orthorhombic GeSnO3 in Amm2
functional: GGA-PBE
V/N: 14 Å³ per atom